| Formula | Space group | Theory | Result |
|---|---|---|---|
| epsilon1-Cu3Ge | Pmmn | r2SCAN | L* value 78; a* -1; b* -6; CIE 1976 a,b chroma 6 |
| orthorhombic Co2Rh3Ir3 | Immm | r2SCAN | average Co Bader charge 0.42 e; average Rh Bader charge -0.01 e; average Ir Bader charge -0.27 e |